DFT results

We ran r2SCAN meta-GGA on BaAg2SiSe4 (I-42m) and found that its calculated band gap is 0.8 eV. Measurements on it find a band gap of 1.83 eV (tetragonal).

When TiGe2O6 (C2/c) is calculated with DD-RSH-CAM with spin-orbit coupling, the calculated band gap is 7.1 eV.

We ran HSE06 hybrid DFT on Zn4Be6Ge3Si7N20 (Pm) and found that its formation energy is -0.9 eV/atom.

When the (001) surface plane of TaNbIr (Cmm2) is calculated with r2SCAN meta-GGA, the adsorption energy of whole CH4 in r2SCAN is -0.27 eV.